First-principles data

Formula; Symmetry; System; Functional; Remark; Valence band maximum below the vacuum level [eV]
(010)-oriented Zn3CdMgTe5 surface; Cm; d_slab = 6.6 Å; r²SCAN; -; 5.56
(11-20)-oriented GaBAs2 surface; P3m1; d_slab = 3.7 Å; PBEsol+D3(BJ); -; 5.25
NaBeP; P4/nmm; (100) surface, 11.2 Å film; vdW-DF3-opt1; -; 3.80
(101)-oriented Be2SrN2 surface; I4/mcm; d_slab = 8.9 Å; LDA; -; 4.00
(110)-oriented Bi3AgO4Br2 surface; Amm2; d_slab = 3.9 Å; HSE06; -; 6.87
InAlS3; -; sheet; HISS; -; 8.00
(110)-oriented CoLaSrH6 surface; F-43m; d_slab = 10.3 Å; HISS; doubtful; 3.15
ZnSiSb2; I-42d; (110) surface, 6.4 Å film; HSE06; -; 5.13
(100)-oriented Ga4GeSb2Te surface; I-42m; d_slab = 15.1 Å; HSE06; -; 4.52
SnW2S5Te; Cm; ultrathin sheet, 2-layer; HSE06; doubtful; 6.12
(100)-oriented ordered In0.75Ga0.25P surface; I-42m; d_slab = 5.8 Å; HSE06; -; 5.55
HPbOI; C2/m; sheet, 3 layers; rVV10; -; 5.89
(100)-oriented CdK2GeO4 surface; I-4; d_slab = 5.9 Å; r²SCAN; -; 4.51
(11-20)-oriented ordered ZnS0.5Te0.5 surface; R3m; d_slab = 6.1 Å; LDA; -; 5.74
(100)-oriented CdCu2SiS4 surface; I-42m; d_slab = 13.5 Å; SCAN+rVV10; -; 6.10
ReTe2; -; neutral point defect v_{Te} (site 2 of 4) in a sheet, 36-atom host supercell; HSE06; doubtful; 4.76